Calculations on RuIrCo in #44 with r²SCAN yield a net moment of 0.45 μB/atom.
With GGA-PBE, we obtain for LaTiAl₂O₆ in #155 (at 8 gigapascals) a lattice constant a of 5.198 Å, a lattice constant c of 12.86 Å, a density of 5.572 g/cm³, a mean distance to the nearest neighbour of 1.944 Å and a mean distance from the Ti site to its 3 nearest neighbours of 2.034 Å.
With SevenNet-0 (machine-learned potential), we obtain for Ag₂ZnSnTe₄ in #42 an energy relative to the I-4 order of 2.725 meV/atom.
With PET-OMat-S (machine-learned potential), we obtain for ZrTi₂Cr₂N₅ in #160 a volume of 9.7 Å³/atom.